| Compound | Symmetry | Theory | Remark | Electron effective mass m* [m_e] |
|---|---|---|---|---|
| ordered Sc$_{0.75}$Al$_{0.25}$N | C2/m, #12 | DFT (r2SCAN) | - | 0.29 |
| BiSbI$_6$ | R3, #146 | GLLB-SC | - | 0.54 |
| Ga$_2$AlP$_2$As | P3m1, #156 | PBE+SOC | doubtful | 0.37 |
| Cs2SnGeBrCl5 | Pmmm | DFT (PBEsol) | doubtful: the gap is so narrow that the bands may be inverted | 0.09 |
| PbCdTeSO$_6$ | Pm, #6 | DFT (r2SCAN) | - | 1.08 |
| Ga$_3$AsPN | P2$_1$, #4 | DFT (PBEsol) | - | 0.11 |
| MgGeP2 | I-42d | DFT (PBEsol) | - | 0.35 |
| SnBiSbTe$_4$ | R3m, #160 | DFT (PBEsol) | doubtful: the gap is so narrow that the bands may be inverted | 0.10 |
| MgZnGe$_2$O$_6$ | R3, #146 | DFT (PBEsol) | - | 0.28 |
| BaSrScTaO$_6$ | F$\bar{4}$3m, #216 | DFT-LDA | - | 0.51 |
| Zn6AlGa3O12 | Pm | DFT-LDA | - | 0.21 |
| SiCO$_4$ | Cc, #9 | rev-vdW-DF2 | - | 0.72 |